Simulation summary

Sr3Rh2Sb3 (space group Cmcm) by r2SCAN+rVV10 => mean interband ε2 from 800 to 2500 nm 18
TiV₆Al (space group No. 38) by r2SCAN => volume 15 Å³ per atom
YTiRuSi2 (space group I-4m2) by r2SCAN => unscreened plasma energy of free electrons 2.96 eV, least unscreened plasma energy over polarisations 2.38 eV, lowest plasmon 17.83 eV, sunlight absorbed by an opaque piece 47 %, daylight through a 10 nm film 22 %, width of hyperbolic range 0.00 eV
C₁₇H₁₅ClO (space group No. 2) by r2SCAN+rVV10 => mean electron mass 5.90 electron masses
Ca₃LaSe₄ (space group No. 65) by r2SCAN+rVV10 => energy of formation -2.3 eV per atom
ScInSe₂ (space group No. 160) by r2SCAN+rVV10 => bulk modulus 47 GPa
Ti2Nb4C3S3 (space group C2/c) by r2SCAN => bulk modulus 195 GPa
LiCa₂Pt₄Ge₃ (space group No. 115) by r2SCAN => computed band gap 0.0 eV
Mg₃MnCl₈ (space group No. 166) by r2SCAN+U+rVV10 => electron mass (in the ab plane) 4.5 m_e, electron mass (along c) 26 m_e
ordered Rb₀.₃₇₅K₀.₆₂₅Br (space group No. 166) by HSE06 => computed band gap 5.6 eV
Hf₄GeN₂ (space group No. 63) by r2SCAN => shear modulus 99.9 GPa, Young's modulus 256 GPa, Poisson ratio 0.28, density 13 g/cm³, hydrostatic bulk modulus 198 GPa, universal anisotropy index 0.49
CeCoH₆ (space group No. 166) by r2SCAN => site moments (Ce) 0.94 μB